Simulation summary

Calculations on Fm-3m Pt(111) on P63/mmc Lu(0001) with r2SCAN+rVV10 yield a work per unit area to separate the interface into two free surfaces of 5.68 J/m2, a minimum atom–atom distance between film and substrate of 2.55 angstrom and a contact potential difference Φ(Pt) − Φ(Lu) of 2.27 eV.